{"compound": "bare Cu(111)", "system": "butylsilane adsorbed, 0.88 nm² cell", "method": "r2SCAN+rVV10", "nearest-neighbour distance from the molecule's Si to surface Cu [Å]": 2.36, "nearest-neighbour distance from the molecule's H to surface Cu [Å]": 1.60, "maximum fractional increase in the molecule's Si-H bond length upon adsorption [%]": 14, "net Bader charge of the adsorbed molecule [e]": -0.08}